(V_O + 2F) defect near the interface of amorphous HfO2 with a WS2 monolayer, 1.1 Å into the amorphous HfO2 from interface 1
functional: HSE06+D3(BJ)
remark: one site in one model; the defect moves or rebonds away from this site; a lower structure may be missing; not checked against measurements
binding energy (positive if bound) relative to 2 separate atoms of interstitial F 5.1 Å into the amorphous HfO2 (Fermi level at the VBM of monolayer WS2): 3.05 eV
binding energy (positive if bound) relative to 2 separate atoms of interstitial F 5.1 Å into the amorphous HfO2 (Fermi level at mid-gap of monolayer WS2): 3.05 eV
binding energy (positive if bound) relative to 2 separate atoms of interstitial F 5.1 Å into the amorphous HfO2 (Fermi level at the CBM of monolayer WS2): 3.05 eV